Ba2CaSi2O6 (R-3m), (01-15) surface, ending in BaO over SiO2, from the bulk band edges | DFT (r2SCAN) | electron affinity 1.2 eV
(101̄)-oriented Se4 V1 surface (C2/c), outermost layer Se, subsurface 2 Se and Se, from the bulk band edges | r²SCAN+rVV10 | electron affinity 4.3 eV